Calculations on TaNi5 (P-62m) (keeping the VNi5 lattice) with DFT-r2SCAN yield a mean distance to the closest neighbouring atom of 2.429 Å and an avg. NN distance at the Ta site (12 neighbors) of 2.502 Å.

Calculations on Ca4Fe (Pm-3m) (keeping the Ca4Pt lattice) with DFT-r2SCAN yield a mean distance to the closest neighbouring atom of 3.064 Å and an avg. NN distance at the Fe site (6 neighbors) of 2.830 Å.

Calculations on BaMg2O3 (Immm) (-2.25% biaxial strain in the (010) plane, other dimensions held) with DFT-PBEsol yield a mean distance to the closest neighbouring atom of 2.112 Å, a shortest Mg nearest-neighbour distance of 1.975 Å and a maximum distance from Mg to its first-shell neighbors of 2.103 Å.

Calculations on layered LiNbO2 (uniaxial ε_[11-20] = +3%, ε⊥ = 0) with DFT-r2SCAN yield a mean distance to the closest neighbouring atom of 2.104 Å, a shortest O nearest-neighbour distance of 2.096 Å and a maximum distance from O to its first-shell neighbors of 2.159 Å.